Computed values

Sr2Y3O3N2 (I4/mmm) | r2SCAN+rVV10 | shear modulus: 89 GPa | Young's modulus: 217 GPa
Ga2AlF7 (Cmcm) | r2SCAN+rVV10 | shear modulus: 22 GPa | Young's modulus: 60 GPa
PtSiZn (F$\bar{4}$3m) | r²SCAN | shear modulus: 16 GPa | Young's modulus: 45 GPa
ordered Cd$_{0.25}$Zn$_{0.75}$GaSbTe (Pm) | r2SCAN+rVV10 | shear modulus: 27 GPa | Young's modulus: 70 GPa
Mg3HfTi5O3N6 (C2/m) | r²SCAN | shear modulus: 172 GPa | Young's modulus: 414 GPa
Co$_2$Ga$_4$O$_9$ (P$\bar{3}$c1) | r2SCAN+U | shear modulus: 117 GPa | Young's modulus: 304 GPa
O$_7$Pt$_3$Zn (R$\bar{3}$) | r²SCAN | shear modulus: 50 GPa | Young's modulus: 130 GPa
Cl$_8$GdH$_{32}$LiN$_{16}$Zn$_2$ (P2/m) | r2SCAN+rVV10 | shear modulus: 14 GPa | Young's modulus: 35 GPa
Hg$_2$Te$_4$Ti (I$\bar{4}$) | r2SCAN+rVV10 | shear modulus: 11 GPa | Young's modulus: 28 GPa
Cu$_2$O$_{11}$Pa$_4$ (C2/c) | r²SCAN | shear modulus: 41 GPa | Young's modulus: 113 GPa
H$_6$Na$_2$S$_6$Sn (R$\bar{3}$) | r2SCAN+rVV10 | shear modulus: 9 GPa | Young's modulus: 23 GPa
CSn$_2$Zr$_6$ (Fm$\bar{3}$m) | PBEsol | shear modulus: 34 GPa | Young's modulus: 95 GPa
N$_3$Nb$_2$Zr (P6$_3$/mmc) | r²SCAN | shear modulus: 151 GPa | Young's modulus: 388 GPa
Ga$_2$La$_2$O$_7$Sr (I4/mmm) | r²SCAN | shear modulus: 81 GPa | Young's modulus: 210 GPa
Cu3Sc2IrO6 (C2/m) | r2SCAN+U | shear modulus: 34 GPa | Young's modulus: 96 GPa
Cu$_2$LaO$_7$Sr$_2$ (I4/mmm) | r²SCAN | shear modulus: 80 GPa | Young's modulus: 202 GPa